Simulation summary

Formula & Space group & Case & Method & Remark & Result \\
\hline
bare Mo(110) & - & ordered monolayer of the alcohol C8H18O (R-OH → RO* + ½ H2, R = octyl), 3.58 molecules per nm², 1 per cell & rev-vdW-DF2 & this kind of calculation missed its lab check; such changes were mostly too negative & work function shift ΔΦ on coating -1.66 eV \\
Cl-terminated Si(100)-(2×1) (one Cl per dimer atom) & - & etch step (*Si)2(*SiCl)SiCl → the surface without it + SiCl2(g) (SiCl2 leaving, with its neighbour's Cl; doped with As; As in place of a subsurface Si, two bonds from the site), 1.18 nm² cell & r2SCAN+rVV10 & its k-points omit Γ, so the gap may be too wide; the saddle covers only part of the step & theoretical band gap of the thin slab at the transition state, including surface states 0.79 eV \\
SiO2 on Si(111) & - & O atom (bonded to 1 H at 0.99 Å and 2 Si at 1.75 to 1.86 Å; bonded to the added H; 0.9 Å into the amorphous SiO2 from the interface) at interstitial H (charge +1; 1.4 Å into the amorphous SiO2 from the interface) in a stack & r2SCAN ΔSCF on HSE06 geometries & atoms' shifts narrowly missed their lab check; one small model of the interface & ΔBE(O 1s) vs. the interior mean of defect-free amorphous SiO$_{2}$ 2.09 eV \\
hydroxylated monoclinic ZrO2(001), with 7.5 bridging OH per nm² & - & band of the O-H stretch of OH bonded to Mo and two Zr (one mode per cell) at the reacting site after the step O-H* + MoO2Cl2 → O-MoO2Cl* + HCl, 1.1 nm² cell & PBEsol & not checked against measurements; the product may have lower forms & IR intensity per cell with the field normal to the surface 7.4 km/mol \\
the reaction CCHCHCC* → CCHCHC* + C* on Ir(100) & - & - & r2SCAN+rVV10//rev-vdW-DF2 & not checked against measurements & ΔE$_{rxn}$ (species adsorbed separately) -0.50 eV \\
C14 YOs$_{2}$ & - & (10-11) top surface, current along [-12-10], single crystal with fully diffuse surfaces & PBEsol + a Boltzmann size-effect model & not checked against measurements; its bulk resistivity comes from a calculation that missed its lab check; the phonons aren't converged; the lattice has imaginary phonons at 295 K in one or more functionals; the mean free path is too short for Boltzmann transport to be reliable & thin-film resistivity at 295 K and 5 nm thickness 99.2 micro-ohm cm; thin-film resistivity at 295 K and 10 nm thickness 92.5 micro-ohm cm; thin-film resistivity at 295 K and 20 nm thickness 89.3 micro-ohm cm \\
bare Ag(111) substrate & - & ordered monolayer of the carboxylic acid C12H25NO2 (R-COOH → RCOO* + ½ H2, R = 11-aminoundecyl), 3.97 molecules per nm², 2 per cell & rev-vdW-DF2 & - & tail gauche bond count 0 per cell; number of adsorbate–surface bonds averaged over the molecules 2.5 per molecule; average O–Ag bond length (molecule–surface) 2.32 Å \\
homogeneous gas reaction InF$_{3}$ + SiHCl → In(SiHClF)F$_{2}$ (bond insertion) & - & - & ωB97M-V//ωB97X-D3(BJ) & - & Δ$_{r}$H(298 K) -318.8 kJ/mol; Gibbs free energy of the products relative to the reactants at 100 °C and 1 bar -262.1 kJ/mol; Gibbs free energy of the products relative to the reactants at 200 °C and 1 bar -246.1 kJ/mol; Gibbs free energy of the products relative to the reactants at 300 °C and 1 bar -230.0 kJ/mol; Gibbs free energy of the products relative to the reactants at 400 °C and 1 bar -214.0 kJ/mol \\
SiO$_{2}$/Si$_{0.5}$Ge$_{0.5}$(001) system with the in-plane lattice parameter fixed to that of Si & - & Si atom (bonded to 1 H at 1.62 Å, 2 Si at 2.33 to 2.34 Å and 2 Ge at 2.37 to 2.58 Å; bonded to the added H; 8.9 Å into the Si0.5Ge0.5 from the interface) at interstitial H (charge -1; 7.9 Å into the Si0.5Ge0.5 from the interface) in a stack & HSE06 ΔSCF & atoms' shifts narrowly missed their lab check; one small model of the interface; the alloy is an ordered stand-in; the frozen core made Si's shifts 12% too large in test molecules & Si 2p core-level shift relative to the same atom in the defect-free structure -0.46 eV \\
tetragonal HfO$_{2}$:La,P (P42/nmc, 6.25% La and 6.25% P relative to all cations) & - & stress-free, one quasi-random Hf28La2P2O64 cell & HSE06 & not checked against measurements; the tetragonal cell is distorted, and is tetragonal only on average; the cell is held, and may deform if free & average high-frequency dielectric constant ε$_{∞}$ 4.29 \\
TiN/Al$_{0.67}$Sc$_{0.33}$N/TiN stack in short circuit ((0001)-oriented wurtzite film, Ti-terminated (111) electrodes) & - & 8 cation planes thick, ordered alloy with zigzag chains of the rarer cation, rock-salt TiN strained to fit the film, single domain, with Al in place of the metal of the electrode's first plane at its top interface, polarized toward the top interface & RPBE on r2SCAN+rVV10 geometries & not checked against measurements; the electrode is strained by up to 5.6% & internal electric field along the film normal (positive along the polarization) 5.1 MV/cm \\
amorphous gallium zinc oxide with an atomic Ga:Zn ratio of 2:1 & - & metal with the most spin at an O vacancy (charge +1) & LAK on r2SCAN geometries & not checked against measurements; a learned potential made the glass; the isotropic part lacks core polarization; such forms are almost never the stable ones; some sites may ionize in a larger cell & average Fermi contact coupling A$_{iso}$ of ⁶⁹Ga over the 31 sites where that is Ga 2093 MHz; min. A$_{iso}$(⁶⁹Ga) of 31 sites where that is Ga 959 MHz; isotropic ⁶⁹Ga hyperfine coupling, highest of 31 sites where that is Ga 3433 MHz; 1σ of the ⁶⁹Ga Fermi-contact hyperfine coupling across 31 sites where that is Ga 765 MHz; isotropic ⁶⁹Ga hyperfine coupling (mean over the 26 sites where it's bonded to 3 O) 2141 MHz; isotropic ⁶⁹Ga hyperfine coupling (mean over the 5 sites where it's bonded to 4 O) 1844 MHz \\
amorphous In-Ga-Zn-O (In:Ga:Zn = 1:4:1) & - & O atom (bonded to 1 In, 1 Ga and 1 Zn; 2.44 Å from the defect) at interstitial H (charge -1; as H on metal; nearest metals Zn at 1.7 Å, In at 1.8 Å, Ga at 2.8 Å, Ga at 2.9 Å and Ga at 3.4 Å) & LAK on r2SCAN geometries & such values missed their lab check; a learned potential made the glass; usually not the lowest form at this charge; the sign means little, as η is near 1 & ¹⁷O QCC (C_Q) 3.56 MHz \\
cubic hafnium(IV) carbide & Fm-3m, cubic & vacancy-assisted Co migration, on Hf's site, paired with a vacancy of Hf & optB86b-vdW on r2SCAN geometries & not checked against measurements & impurity–vacancy binding energy (positive if attractive) 1.58 eV \\
interface model of monoclinic HfO$_{2}$(001) on a-SiO$_{2}$ & - & Hf atom (bonded to 6 O at 2.00 to 2.14 Å; 2.3 Å from the defect's centre; 4.2 Å into the monoclinic HfO2 from the interface) at an O vacancy (charge +2; 2.5 Å into the monoclinic HfO2 from the interface) in a stack & HSE06 & one small model of the interface & IAO atomic charge of hafnium in the electronic ground state 1.51 e \\
clean In$_{2}$O$_{3}$(111) (bixbyite, space group Ia-3) & - & C atom (bonded to O and 2 C, and to O of the surface) of intact adsorbed hexafluoroacetylacetone (enol), coverage 0.56 per nm² & r2SCAN ΔSCF on r2SCAN+rVV10 geometries & its lab check passed, but had no case like this & C 1s BE (vs. E$_{vac}$ of the adsorbate-free surface, one-point calibration to experiment) 293.58 eV \\
the transition state of the gas-phase oxidative addition Ru(C6H6) + CH4 → RuH(C6H6)(CH3) & - & singlet path, step 1 of 2 & ωB97X-V & spin-contaminated & r_C–H (bond cleaved in the reaction) 1.13 Å; MBO of the C–H bond that breaks in the reaction 0.88; r(Ru–C) for the bond made in the reaction 2.71 Å; Mayer bond order for the ruthenium–carbon bond established in the course of the reaction 0.17; r(Ru–H) for the bond made in the reaction 2.00 Å; Mayer bond order for the ruthenium–hydrogen bond established in the course of the reaction 0.14 \\
ordered Hf$_{0.5}$Zr$_{0.5}$O$_{2}$ & Pc, monoclinic & H–vacancy complex (H$_{i}$–v$_{O}$), on the O site with 2 Hf + 2 Zr neighbours at a mean 2.19 Å, net spin 1 μB at charge 0 and 0 μB at charge -1, in a metastable form at charge 0 & DD-r2SCAN & one charge is never the lowest (negative U); one vibration describes it poorly; the host also self-traps holes; such values missed their lab check & emission bandwidth at 0 K for hole capture by a center of charge -1 0.51 eV \\
cubic scandium trialuminide & Pm-3m, cubic & chlorine atoms randomly occupying aluminum lattice sites, 12.0 per 100 lattice sites, or 16% of the Al sites & PBEsol & many defects may have changed form on relaxing & g(E$_{F}$), electronic density of states per atom at the Fermi level 0.43 states/(eV atom) \\
threefold-coordinated Si atom with one dangling bond and three Si neighbours, near the interface between HfO$_{2}$ and Si(001) & - & 0.6 Å into the Si from interface 1, the upper (001) face of Si against HfO2, total charge 0, reaction: Si• + NH3 → Si-NH2 + H & r2SCAN & one path at one site in one model; the bonds that change differ from those named; the released atom ends up bonded, not free; the products have a lower arrangement; not checked against measurements & activation energy for the reverse reaction, E$_{a}$,r 0.81 eV \\
Hf-N scission by OH⁻ at an oxidized Hf nitride surface (aqueous, cluster model Hf(OH)$_{3}$-NHHf(OH)$_{3}$) & - & 3 further explicit waters, etchant at 1 mol/L, hydrolysis & r2SCAN-D4/SMD//B3LYP-D4 & this method missed its lab check; the metal has fewer neighbors than in many solids, so may react far more easily than its film; the metal may hold too few waters; ωB97M-V's barriers on metals are below measured ones; forms with a further bridge, which can be much lower, were left out & free energy of activation ΔG$_{act}$ (25 °C, max. rise from reactants or any prior minimum) 51.7 kJ/mol; log10(k$_{Eyring}$/s⁻¹) per bond at 25 °C with 1 mol/L etchant 3.7 \\
amorphous In-Ga-Zn-O (In:Ga:Zn = 1:3:2) & - & Ga atom (neighbours O at 1.85, 1.85, 1.85 and 1.87 Å; nearest metal Zn at 3.10 Å; 3.13 Å from the defect) at interstitial H (charge +1; as a hydroxyl; nearest metals Ga at 2.4 Å, Zn at 2.6 Å, In at 3.0 Å, Ga at 3.1 Å and Zn at 3.3 Å) & r2SCAN & such values missed their lab check; a learned potential made the glass & ⁷¹Ga quadrupolar coupling constant C_Q 10.3 MHz; EFG asymmetry parameter η 0.44 \\
Sn on Zn's site near the interface of amorphous Al2O3 on ZnO(11-20) & - & 2.3 Å into the ZnO from interface 1 & TASK & one site in one model; shallow levels aren't counted & stable charge state q at E$_{F}$ = E$_{V}$ (ZnO) 2 e; q(E$_{F}$ = E$_{CBM}$), ZnO 0.00 e \\
adsorbate-free Au(111) & - & Cl atom (in ClMoO2; bonded to Mo) of the adsorbed product of the step MoO2Cl2 → MoO2Cl* + Cl*, coverage 0.86 per nm² & r2SCAN ΔSCF on r2SCAN+rVV10 geometries & its lab check passed, but had no case like this; the real surface's full reconstruction is left out; the product may have lower forms & Cl 2p3/2 binding energy (referenced to the Fermi level, calibrated to one measured line) 198.24 eV \\